Crystal	Case	Theory	Remark	Atoms-in-molecules (AIM) charge on Ir in the ground state [e]	QTAIM charge of Ir in the presence of the core hole, including the hole's charge [e]
p(2×2)-O/Ir(111) (0.25 ML, fcc hollow)	surface Ir atom (bonded to 9 Ir, and to 2 Si of the adsorbate; 1.3 Å below the adsorbate-free surface's top heavy atom) beside reacted Si2H6 (split into HOSi (with O from the slab, on Ir), 4 × H (on Ir) and SiH (on Ir and O)), coverage = 0.98/nm2	r2SCAN on r2SCAN+rVV10 geometries	other products may be lower	-0.08	-0.23